1. orthorhombic Th2Ge3Te [Ama2]: r²SCAN G 44 GPa, Young's modulus E 113 GPa
2. hexagonal Mn3Ga: r²SCAN mean atomic volume 14.5 Å^3/atom
3. YBiO4 [I41/a]: HSE calculated band gap 2.45 eV
4. monoclinic TiSn3O8 [P2]: G0W0 from r2SCAN calculated E_g,dir − E_g (G0W0, no excitonic effects) 0.05 eV